the Sc-Rh-Pd-Zn compound Sc₄Rh₂PdZn (space group R3̄m, No. 166) was studied in HSE06, where its density of states within about 0.4 eV of the Fermi level equals 0.448 states/eV per atom.
Within HSEsol, As1 P2 Sc4 Se1 (space group P4/mmm, No. 123) is found to have a bulk modulus of 105 GPa.
Within r2SCAN, the (010) surface of InAl2Sb3 (space group Imm2) (20.0 Å film) is found to have an ionization potential of 4.93 eV.
Within r2SCAN, the Sr-Mg-Au compound SrMgAu₅ (space group I4̄m2, No. 119) is found to have a density of states within about 0.4 eV of the Fermi level of 0.316 states/eV per atom.
Within HSE06, neutral Ti on the Zn site in Ti₄ZnN₂ (titanium zinc nitride) (space group Cmcm, No. 63) (42-atom host supercell, chemical potentials taken from the elemental phases) (remark: doubtful: it includes the strain energy of another functional's geometry) is found to have a defect formation energy of 2.11 eV.
Within HSE06, Sb at the Se position in S3 Se1 Zn4 (space group P6₃mc, No. 186) (substitution level 1/6) is found to have a calculated widest gap near the Fermi level of 1.499 eV and a calculated gap between filled and empty levels of 0.000 eV.
A sheet of Sn2SSe3 (space group Pmn21) (2 layers) was studied in r2SCAN+D3(BJ), where its cleavage energy equals 0.30 J/m².
Within HSE06, the (100) surface plane of Rh-Pt compound RhPt (space group P4/nmm, No. 129) (10.9 Å thick layer) is found to have a calculated band gap of 0.00 eV.